Within TASK, V_O with H and F added, near the amorphous SiO2/amorphous InGaZnO4 interface (1.6 Å into the amorphous SiO2 from interface 1) (remark: one site in one model; shallow levels aren't counted; includes a wider rearrangement of the stack) is found to have an only stable charge state within the gap of amorphous InGaZnO4 of 2 e.